Calculated properties

According to r2SCAN+SOC, a neutral W-on-Al antisite in W2Mo3AlN6 (space group P3m1) (48-atom cell) has a density of states within about 0.4 eV of the Fermi level of 0.519 states/eV per atom.
At the DFT-PBEsol level, ordered Hf<sub>0.75</sub>Zr<sub>0.25</sub>C (space group Pm-3m, No. 221) shows a density of states within about 0.4 eV of the Fermi level of 0.146 states/eV per atom.
According to DFT (LDA), Ti<sub>3</sub>CoAl<sub>8</sub> (space group P2/m, No. 10) has a density of states within about 0.4 eV of the Fermi level of 0.497 states/eV per atom.
According to rVV10, a neutral Nb vacancy (site 1 of 2) in Nb2WSe2Te4 (space group P3m1) (36-atom cell) has a density of states within about 0.4 eV of the Fermi level of 0.530 states/eV per atom.